Crystal & Symmetry & Method & Result \\
\hline
IrPt5 & C2/m, No. 12 & r2SCAN & R at λ = 450 nm 74 %; R at λ = 550 nm 77 %; R at λ = 633 nm 79 %; R at λ = 650 nm 79 % \\
LaYAg & I4mm, No. 107 & r2SCAN & density of electronic states at εF 0.83 per eV per atom \\
Y2Sc2C2N & C2/m, No. 12 & r2SCAN & average Bader charge of Y 1.78 e; average Bader charge of Sc 1.52 e; average Bader charge of C -2.29 e; average Bader charge of N -2.04 e \\
PdCu6Ga & P-6m2, No. 187 & r2SCAN & average Bader charge of Pd -0.43 e; average Bader charge of Cu 0.03 e; average Bader charge of Ga 0.25 e \\
Sr4YZn5 & P4/mmm, No. 123 & r2SCAN & strontium 4d density of states at the Fermi energy per eV per strontium atom 0.76; yttrium 4d density of states at the Fermi energy per eV per yttrium atom 1.20; zinc 3d density of states at the Fermi energy per eV per zinc atom 0.007 \\
C4H6CuO6 & P21/c, No. 14 & r²SCAN+rVV10 & energy above hull (E_hull) 156 meV atom⁻¹; cohesive energy Ec 4.66 eV/atom; ρ_calc 2.34 g/cm³ \\
Na2Pb3HfS6 & C2/m, No. 12 & HSE06 & calculated bandgap 2.15 eV \\
Na5H29I2O24 & P-1, No. 2 & r²SCAN+rVV10 & average volume of sodium atoms by Bader partitioning 8.8 Å^3; average volume of hydrogen atoms by Bader partitioning 1.9 Å^3; average volume of iodine atoms by Bader partitioning 9.0 Å^3; average volume of oxygen atoms by Bader partitioning 18.2 Å^3 \\